First-principles data

Q: What does optB88-vdW//r2SCAN+rVV10 give for MoO2Cl2 adsorbed on a full inhibitor layer of aniline (bound by aniline + OH* → C6H6N* + H2O; 2.7 per nm²), less one molecule per cell, on amorphous TiO2 with 4.1 OH per nm² (1.46 nm² cell) (remark: not checked against measurements; one patch of a glass that a learned potential made)?
A: The ΔE_ads for the molecularly adsorbed state (negative = stable) is -1.45 eV.

Q: What does r2SCAN+rVV10 give for tetrakis(ethylmethylamido)hafnium adsorbed on a full inhibitor layer of acetylacetone (enol) (bound by Hacac + OH* → C5H7O2* + H2O; 3.3 per nm²), less one molecule per cell, on amorphous HfO2 surface with an OH density of 6.7 nm⁻² (1.19 nm² supercell) (remark: not checked against measurements; crowded by its periodic images; one patch of a glass that a learned potential made)?
A: The ΔE_ads for the molecularly adsorbed state (negative = stable) is -0.97 eV.

Q: What does ωB97M-V//r2SCAN+rVV10 give for H2 adsorbed on amorphous Si3N4 with 4.3 NH2 and 4.3 NH per nm², carrying the product of Ru(dmbd)(CO)3 → Ru(dmbd)(CO)2* + CO (1.16 nm² supercell) (remark: not checked against measurements; one patch of a glass that a learned potential made; the slab has a lower form)?
A: The ΔE_ads for the molecularly adsorbed state (negative = stable) is -0.10 eV.

Q: What does rev-vdW-DF2//r2SCAN+rVV10 give for bis(cyclopentadienyl)dihydridomolybdenum adsorbed on a full inhibitor layer of bis(dimethylamino)dimethylsilane (bound by SiMe2(NMe2)2 → SiC6H17N2* + ½ H2; 2.0 per nm²) on clean Mo(110) (1.54 nm² supercell) (remark: not checked against measurements)?
A: The ΔE_ads for the molecularly adsorbed state (negative = stable) is -0.62 eV.

Q: What does rev-vdW-DF2//r2SCAN+rVV10 give for tricarbonyl(trimethylenemethane)ruthenium adsorbed on a full inhibitor layer of pivalic acid (bound by tBuCOOH + OH* → C5H9O2* + H2O; 2.8 per nm²), less one molecule per cell, on amorphous SiO2 surface with an OH density of 4.1 nm⁻² (1.45 nm² supercell) (remark: not checked against measurements; one patch of a glass that a learned potential made; the slab has a lower form)?
A: The ΔE_ads for the molecularly adsorbed state (negative = stable) is -0.64 eV.

Task: estimate the HSE06-D3(BJ)//r2SCAN+rVV10 result for 3-hexyne adsorbed on amorphous MoO3 with 4.1 OH per nm² (a model of molybdenum's native oxide) (1.46 nm² cell) (remark: not checked against measurements; one patch of a glass that a learned potential made).
Answer: ΔE_ads for the molecularly adsorbed state (negative = stable) -0.68 eV

Task: estimate the r2SCAN+rVV10 result for TiCl4 adsorbed on Ru(0001) surface covered by disordered RuO2 with 3.8 OH/nm² (Ru native-oxide model) (1.57 nm² supercell) (remark: not checked against measurements; a structure isn't fully relaxed; one patch of a glass that a learned potential made; the reference surface relaxed to a lower form).
Answer: ΔE_ads for the molecularly adsorbed state (negative = stable) -2.20 eV

Task: estimate the rev-vdW-DF2//r2SCAN+rVV10 result for HfCl4 adsorbed on a full inhibitor layer of 2,2,6,6-tetramethyl-3,5-heptanedione (enol) (bound by Hthd → C11H19O2* + ½ H2; 1.9 per nm²) on bare Ru(0001) (1.57 nm² cell) (remark: not checked against measurements).
Answer: ΔE_ads for the molecularly adsorbed state (negative = stable) -0.41 eV

Task: estimate the optB88-vdW//r2SCAN+rVV10 result for triisobutylaluminium adsorbed on clean W(110) (1.48 nm² supercell) (remark: not checked against measurements).
Answer: ΔE_ads for the molecularly adsorbed state (negative = stable) -2.54 eV

Q: What does HSE06-D3(BJ)//r2SCAN+rVV10 give for Mo(CO)6 adsorbed on a full inhibitor layer of (dimethylamino)trimethylsilane (bound by SiMe3(NMe2) + H* → SiC3H9* + C2H7N; 2.7 per nm²), less one molecule per cell, on amorphous Al2O3 surface with an OH density of 7.2 nm⁻² (1.11 nm² supercell) (remark: not checked against measurements; one patch of a glass that a learned potential made; the slab has a lower form)?
A: The ΔE_ads for the molecularly adsorbed state (negative = stable) is -0.75 eV.

Q: What does rev-vdW-DF2//r2SCAN+rVV10 give for GeCl4 adsorbed on p(2×2) asymmetric-dimer structure of clean Ge(100) (1.28 nm² supercell) (remark: this method missed its lab check on desorption)?
A: The ΔE_ads for the molecularly adsorbed state (negative = stable) is -0.42 eV.

Q: What does optB88-vdW//r2SCAN+rVV10 give for tetrakis(dimethylamido)hafnium adsorbed on a full inhibitor layer of 3-hexyne (bound by hexyne + H* → C6H11*; 2.8 per nm²), less one molecule per cell, on Cu2O(100) with a bridging OH density of 5.6 nm⁻², as a model of the native oxide on Cu (1.43 nm² supercell) (remark: not checked against measurements)?
A: The ΔE_ads for the molecularly adsorbed state (negative = stable) is -1.07 eV.

Q: What does optB88-vdW//r2SCAN+rVV10 give for bis(ethylcyclopentadienyl)ruthenium adsorbed on a full inhibitor layer of 1-hexyne (bound by BuCCH → C6H9* + ½ H2; 5.6 per nm²), less one molecule per cell, on bare TiN(100) (1.78 nm² cell) (remark: not checked against measurements; its electronic state is in doubt)?
A: The ΔE_ads for the molecularly adsorbed state (negative = stable) is -0.89 eV.

Q: What does rev-vdW-DF2//r2SCAN+rVV10 give for SiH4 adsorbed on Si(110) covered by a monolayer of hydrogen (one atom bound to each uppermost Si) (1.25 nm² supercell) (remark: not checked against measurements)?
A: The ΔE_ads for the molecularly adsorbed state (negative = stable) is -0.16 eV.

Q: What does RPBE//r2SCAN+rVV10 give for Mo(CO)6 adsorbed on bare Cu(111) (0.88 nm² cell) (remark: not checked against measurements)?
A: The ΔE_ads for the molecularly adsorbed state (negative = stable) is 1.85 eV.

Q: What does rev-vdW-DF2//r2SCAN+rVV10 give for H2 adsorbed on a full inhibitor layer of 3-hexyne (bound by hexyne + H* → C6H11*; 3.0 per nm²) on hydroxylated m-ZrO2(-111) with 4.5 bridging OH/nm² (1.33 nm² supercell) (remark: r2SCAN+rVV10 missed its lab check on layers' densities and losses)?
A: The ΔE_ads for the molecularly adsorbed state (negative = stable) is -0.02 eV.

Task: estimate the RPBE//r2SCAN+rVV10 result for HfCl4 adsorbed on clean Rh(111) (0.99 nm² supercell) (remark: not checked against measurements; its electronic state is in doubt; r2SCAN+rVV10's magnetism here may be an artefact).
Answer: ΔE_ads for the molecularly adsorbed state (negative = stable) -0.30 eV

Q: What does r2SCAN+rVV10 give for H2O adsorbed on a full inhibitor layer of aniline (bound by aniline + OH* → C6H6N* + H2O; 3.9 per nm²) on amorphous Ta2O5 surface with an OH density of 4.7 nm⁻² (1.27 nm² supercell) (remark: this method missed its lab check on layers' densities and losses; one patch of a glass that a learned potential made; the slab has a lower form)?
A: The ΔE_ads for the molecularly adsorbed state (negative = stable) is -0.92 eV.

Q: What does r2SCAN+rVV10 give for tricarbonyl(trimethylenemethane)ruthenium adsorbed on clean Pt(111) (1.07 nm² supercell) (remark: its electronic state is in doubt; the adsorbed molecule has a nearly broken bond)?
A: The ΔE_ads for the molecularly adsorbed state (negative = stable) is -3.96 eV.